Computed values

1. C12H12AgNO3S (space group No. 4): r2SCAN+rVV10 shifted to the HSE06 gap zero-frequency electronic refractive index 1.77, electronic contribution to the dielectric constant 3.12, real refractive index (589 nm) 1.80, long-wavelength birefringence 0.235, birefringence at a wavelength of 589 nm 0.260, V-number 29